Computed values

Crystal; Space group; System; Method; Remark; Result
C4 Hf8 N1; R-3m; Bi substituting for Hf (Bi_{Hf}) (3-fold site), 1 in every 16 substituted; DFT-HSE06; -; near-Fermi-level density of states (DOS, window half-width ≈ 0.4 eV) 0.315 states/eV per atom
Hf2Zr2Al3; Cmmm; neutral Zr vacancy, 28-atom cell, from the pure elements; r2SCAN+SOC; doubtful: it includes the strain energy of another functional's geometry; ΔEf 4.1 eV
delta-Ni2Al3; -; -; EAM (force field); -; V/N 16 Å³/atom
SnSi7C2; Cm; neutral Si vacancy (site 2 of 7), 30-atom cell; HSEsol; -; near-Fermi-level density of states (DOS, window half-width ≈ 0.4 eV) 0.048 states/eV per atom
Hf1 La2 Pt2 Zr1; Ibam; (0 0 1) facet, 7.0 Å slab; DFT-HSE06; -; WF 3.1 eV
CaAg3In; I4mm; -; DFT-r2SCAN; -; V/N 23 Å³/atom
Al1 Ga1 In2 S4; C2; -; PET-OMat-S (machine-learned potential); -; "GH 7.08 GPa; modulus of elasticity (Hill average) 18.32 GPa; highest zone-center phonon frequency of the computed cell 445.4 cm^-1; formation energy referenced to the P-1 phases of InAlS2 and InGaS2 1.363 meV atom⁻¹; Poisson's ratio from the Hill-averaged bulk and shear moduli 0.293; longitudinal sound velocity vl (polycrystalline) 2.598 km s⁻¹"
FeCoAl2; Fm-3m; (110) surface, 4.0 Å film; DFT-PBEsol; -; "average nearest-neighbor distance ⟨dNN⟩ 2.500 angstrom; distance between the top and bottom atomic planes of the slab 2.682 angstrom; shortest nearest-neighbor distance 2.486 angstrom"